Computed values

an isolated pair of neutral Fe and Tc atoms, lowest electronic state found, positive if the Tc end is positive by scalar-relativistic r2SCAN → dipole moment at a separation of 0.6 Å 0.87 D, dipole moment at a separation of 0.7 Å 0.66 D, dipole moment at a separation of 0.8 Å 0.79 D, dipole moment at a separation of 0.9 Å 0.65 D, dipole moment at a separation of 1 Å 0.65 D, dipole moment at a separation of 1.1 Å 0.64 D